r²SCAN+rVV10 predicts that Ce₃Pt₃Sb₄ in I-43d, no. 220 has a magnetic moment of 0.00 μ_B/atom. DFT-r2SCAN predicts that the (010) surface of Mn3FeGe2 in Ibam has a surface energy of 0.98 J/m2. the study of a defect in HSE06 (on r²SCAN's structures) predicts that F on O's site in Zn3(BO3)(PO4) in Pna21 has a HSE06 acceptor ionisation energy of the defect, measured from the top of the valence band of 4.06 eV, a HSE06 ionization energy of the deepest defect level, measured from the nearer band edge of 1.11 eV and a HSE06 dopant donor ionization energy E_C − E_D of 1.11 eV. DFT-r2SCAN predicts that LaCu in Cmcm, no. 63 (treated as non-magnetic) has a ρ of 6.77 g/cm³, a cohesive energy of 4.06 eV atom⁻¹ and a DOS at the Fermi level of 0.757 per eV per atom. r²SCAN+rVV10 gives ScIn2Te4 in R-3m a shear modulus of 8 GPa and a tensile modulus of 23 GPa. DFT-r2SCAN predicts that a V(Sr)× center in Sr₂Pt₂Cu in Immm, no. 71 has a net moment change per monovacancy (ΔM_vac) of 0.00 μ_B. DFT-r2SCAN predicts that Hf4MnN2 in Cmcm has a magnetic moment of 0.00 μ_B/atom. r²SCAN+rVV10 predicts that As₄Se₃S₃ in Pmc2₁, no. 26 has a ρ of 4.55 g/cm³, a formation energy with respect to competing phases of 59 meV atom⁻¹ and a cohesive energy of 3.06 eV atom⁻¹. In experiments on As4Se3S3 (amorphous), the density is 3.92 g/cm³. DFT-r2SCAN predicts that the (001) facet of SnGe₃O₈ in Immm, no. 71 has a valence band maximum below the vacuum level of 7.70 eV. DFT-r2SCAN gives CaLaGa₃O₇ in Cmm2, no. 35 a r2SCAN-calculated ε_inf of 3.46. DFT-r2SCAN predicts that the (010) surface of ScTa2C3 in Immm has a ΔE_ads of undissociated H₂ at the r²SCAN level of -0.16 eV. r²SCAN+rVV10 predicts that monoclinic VTe₂ in C2/m, no. 12 has a ΔH_f of -0.45 eV atom⁻¹. DFT-r2SCAN predicts that Sc₂Mn₃Si in P6₃/mmc, no. 194 has a ΔH_f of -0.37 eV atom⁻¹. DFT-r2SCAN gives the (001) facet of MnP-type NiSi in Pnma, no. 62 (treated as non-magnetic) a work function Φ of 4.51 eV. As measured, NiSi (Pnma) has a work function of 4.82 eV. r²SCAN+rVV10 gives Rb₂Ag₂HfSe₄ in C222, no. 21 a ρ of 5.52 g/cm³, a formation energy with respect to competing phases of -3 meV atom⁻¹ and a cohesive energy of 3.94 eV atom⁻¹. HSE06 with spin-orbit coupling where it matters, at 300 K gives Mg₂Ge₂AsP₃ in C2, no. 5 a hole density-of-states effective mass (HSE06) of 0.41 m_e.